{"compound": "NbCrP", "space_group": "P-62m", "system": "(10-10) surface, 22.1 Å film", "method": "MACE-MPA-0 (machine-learned potential)", "surface energy per unit area [J/m^2]": 2.1}
{"compound": "SrPd₄Si₂", "space_group": "P4₂/mnm", "system": "(001) surface, d_slab = 3.8 Å", "method": "HSE12s", "remark": "doubtful: it includes the strain energy of another functional's geometry", "surface energy per unit area [J/m^2]": 1.2}
{"compound": "CdZn3S4", "space_group": "R3m", "system": "(11-20) surface, 7.7 Å film", "method": "PET-OMAD-S+D3(BJ) (machine-learned potential)", "surface energy per unit area [J/m^2]": 0.7}
{"compound": "HfTiInN", "space_group": "P3̄m1", "system": "(101̄0) surface, d_slab = 8.2 Å", "method": "HSE12", "remark": "doubtful: it includes the strain energy of another functional's geometry", "surface energy per unit area [J/m^2]": 2.4}